1. InB₃N₄ [Cm, No. 8]: LDA (remark: doubtful: it includes the strain energy of another functional's geometry) energy of formation -1.06 eV/atom
2. MoTa₅N₆ [P6̄, No. 174]: PET-OMAD-S (machine-learned potential) energy of formation -1.17 eV/atom
3. InGa2SbAs4 [Pmm2]: MACE-MPA-0 (machine-learned potential) energy of formation -0.13 eV/atom
4. In₂BAlAs₄ [R3m, No. 160]: LDA (remark: doubtful: it includes the strain energy of another functional's geometry) energy of formation 0.01 eV/atom